Calculated properties

| compound | functional | first product's Hirshfeld charge on aluminum [e] | r(N–H) for the bond formed in the second product [Å] | Mayer bond index for the N-H bond formed in the second product | N Hirshfeld charge (product 2) [e] |
|---|---|---|---|---|---|
| abstraction Al(CH3CH(CH3)O)(CH3)2 + NH2 → Al(CH3C(CH3)O)(CH3)2 + NH3 in the gas phase | ωB97X-D3(BJ) | 0.62 | 1.01 | 1.00 | -0.33 |